Computed values

| crystal | space group | system | theory | mean initial-state estimate of the C 1s binding energy [eV] | range of the initial-state estimates of C 1s over the sites [eV] |
|---|---|---|---|---|---|
| Re10W2C7 | No. 194 | element: C | r2SCAN, initial state alone | 284.49 | 0.97 |